Computed values

c-elemental silicon, C(Si)-In(Si) associate, in its lowest form at each charge / HSE / CTL (0/-1) referenced to the valence band edge, cell volume changed hydrostatically by -1.5%: 0.080 eV / CTL (0/-1) referenced to the valence band edge, cell volume changed hydrostatically by +1.5%: 0.092 eV / charge transition level ε(0/-1) relative to the VBM at -2% biaxial strain in the (001) plane, most favorable defect orientation: 0.078 eV / charge transition level ε(0/-1) relative to the VBM at +2% biaxial strain in the (001) plane, most favorable defect orientation: 0.005 eV / defect level E(0/-1) − Ev in the most stable orientation, uniaxially stressed along [110] to -1% strain: 0.071 eV / defect level E(0/-1) − Ev in the most stable orientation, uniaxially stressed along [110] to +1% strain: 0.069 eV
amorphous In-Ga-Zn oxide (In:Ga:Zn = 1:3:2), O atom (neighbours Ga at 1.83 Å (which has 3 O), Zn at 1.88 Å (5 O), In at 2.25 Å (6 O); 2.89 Å from the defect) at an O vacancy (charge +1; the missing O was bonded to 2 Ga and 1 Zn; nearest metals Ga at 1.7 Å, Ga at 1.7 Å, Zn at 2.6 Å, Ga at 3.3 Å and Zn at 3.5 Å) / LAK on r2SCAN geometries (remark: not checked against measurements; a learned potential made the glass; this form is never the stable one in HSE06) / isotropic ¹⁷O hyperfine constant a_iso: -34.5 MHz / ¹⁷O HFC tensor principal value of least magnitude: -24.7 MHz / oxygen-17 principal hyperfine parameter A of intermediate magnitude: -24.9 MHz / oxygen-17 principal hyperfine parameter A of largest magnitude: -53.9 MHz
amorphous 2:2:1 indium-gallium-zinc oxide, O atom (bonded to 3 In and 1 Ga; to 2 In and 1 Ga without the defect; 3.64 Å from the defect) at interstitial H (charge +1; as a hydroxyl; nearest metals Zn at 2.4 Å, In at 2.6 Å, In at 2.7 Å, Zn at 2.8 Å and Ga at 2.9 Å) / r²SCAN (remark: not checked against measurements; a learned potential made the glass; without the cell's charged background, about 0.2 eV higher per unit of positive charge; with the core hole its sign may differ) / initial-state chemical shift of the O 1s binding energy from its mean in the defect-free film: 0.20 eV / defect-induced initial-state shift in the O 1s binding energy of the same atom: 0.40 eV
the reaction AlClF* → AlCl* + F* on Al-terminated γ-TiAl(110) / rev-vdW-DF2 / d(Al–F) at the transition state for the bond being cleaved: 3.37 Å / ν_imag of the transition state (magnitude, slab frozen): 100 1/cm / net Bader charge of the adsorbate at the transition state: -1.26 e / ZPE correction to the forward barrier: -0.02 eV
GaAl7N8 [Cm], point defect P(Al), an ordered alloy, on the 4b site with 4 N neighbours at a mean 1.89 Å, in the growth that favours it most, with chemical potentials relative to the elements of -0.78 eV for P and -2.23 eV for Al / r2SCAN with HSE06 band edges (remark: an unsure finite-size correction; not checked against measurements) / energy of formation for net charge -3 with the electron chemical potential at the VBM: 19.74 eV / energy of formation for net charge -4 with the electron chemical potential at the VBM: 25.17 eV
the gas-phase ion-pair formation e⁻ + RuO2Br → RuOBr⁺ + O⁻ + e⁻ / CCSD(T)//ωB97X-D3(BJ) (remark: not checked against measurements; some of this molecule's thresholds have a large triples correction; a ground state's spin is unsure) / thermodynamic threshold energy at 0 K: 12.71 eV
freestanding rutile-type TiO2 (P42/mnm) nanosheet with (001) faces and a thickness of 10 cation layers, at -2% biaxial strain, bare / r2SCAN+rVV10 (remark: not checked against measurements; the k-mesh can miss a band edge) / ionisation energy I measured to the upper of the slab's two vacuum levels: 6.39 eV / ionization energy (IE) on the side with the lower vacuum energy: 6.38 eV / higher-vacuum-level-side electron affinity: 3.75 eV / electron affinity (E_vac − EC), lower-E_vac surface: 3.74 eV / calculated electronic band gap (counting any surface states): 2.6 eV
an isolated pair of neutral He and S atoms, lowest electronic state found, relative to the separate atoms / scalar-relativistic ωB97M-V (remark: not checked against measurements) / interatomic potential at 2 Å: 0.549 eV / interatomic potential at 2.2 Å: 0.269 eV / interatomic potential at 2.4 Å: 0.126 eV / interatomic potential at 2.6 Å: 0.056 eV / interatomic potential at 2.8 Å: 0.024 eV
Si substituting for Hf at the 180° domain wall on (010) in ferroelectric orthorhombic (Pca2_1) HfO2, with the tetragonal pattern kept and the polar layers in register, at -1% biaxial strain across the polar axis, charge 0, defect at (0, 0, 0) of the non-polar parent's cell, one defect per 53 Å² of wall, wall moving with oxygen staying in its cation tetrahedron / LDA on r2SCAN+rVV10 geometries (remark: not checked against measurements; the wall slides freely from some places) / overall DW propagation barrier across the defect site (easier direction): 0.892 eV / highest overall energy barrier for domain-wall motion past the defect in the harder direction: 0.933 eV
amorphous Al2O3 with 7.2 OH/nm², reaction MoCl5 → MoCl4* + Cl* at a full inhibitor layer of (dimethylamino)dimethyl(octyl)silane (bound by SiMe2(nOct)(NMe2) + H* → SiC10H23* + C2H7N; 2.7 per nm²), less one molecule per cell,, 1.11 nm² cell / optB88-vdW//r2SCAN+rVV10 (remark: not checked against measurements; energies may be too low, as the slab itself rearranged; from a constrained structure, not a true saddle; one patch of a glass that a learned potential made; the slab has a lower form; the top may be a constrained point on the way into the layer) / transition-state level, with the zero of energy at the separated reactants: -0.77 eV / ETS(inhibited) − ETS(uninhibited), each at its best site: 0.81 eV
gas-phase dissociative ionization e⁻ + Al(CH2tBu)Cl2 → Al(CH2tBu)Cl⁺ + Cl + 2 e⁻ / ωB97M-V//ωB97X-D3(BJ) (remark: not checked against measurements) / thermodynamic threshold energy at 0 K: 11.44 eV
PtAl [P213], point defect Al(Pt) / PBEsol + dilute-defect thermodynamics (remark: not checked against measurements) / effective formation energy at 300 °C in the stoichiometric crystal: 2.29 eV / apparent activation energy of defect formation at 300 °C for a 0.2 at.% Al excess: 0.00 eV / apparent activation energy of defect formation at 300 °C for a 0.2 at.% Pt excess: 3.85 eV
surface reaction MoO(ads) → Mo(ads) + O(ads) on Mo(321) / RPBE//rev-vdW-DF2 / barrier height from the adsorbed reactant to the transition state: 0.55 eV
monoclinic zirconium(IV) oxide, point defect Ru(Zr), net spin 2 μB at charge 0 and 1 μB at charge -1 / HSE06 + one-dimensional multiphonon theory (remark: such values missed their lab check badly, and real capture can be far faster) / σn (direct multiphonon, 300 K, q = 0): 3.5e-21 cm² / σn (direct multiphonon, 150 K, q = 0): 1.2e-21 cm² / σn (direct multiphonon, 450 K, q = 0): 1.8e-20 cm² / electron trapping coefficient at 300 K via direct multiphonon emission, trap charge state 0 prior to capture: 2.3e-14 cm³/s / Ea of the electron capture cross section around 300 K, defect initially in charge state 0: 0.08 eV
the reaction SiH2N(CH3)2* → N(CH3)2* + SiH2* on Si-terminated C49-TiSi2(021) (axes a < c < b) / RPBE//rev-vdW-DF2 (remark: no saddle was found on the path) / E_max(proposed path) − E(adsorbed reactant): 0.22 eV
interstitial fluorine in amorphous InGaZnO4 quenched at 3 K/ps, at a site where it rests at charge -1 as a fluoride ion, with F bonded to Zn at 1.96 Å, Zn at 2.02 Å, Ga at 2.28 Å, Fermi level at the conduction band minimum, against ½F2 / r²SCAN (remark: a learned potential made the glass; not checked against measurements; one site in one model; includes a lasting rearrangement of the glass) / formation energy at charge -1: -2.72 eV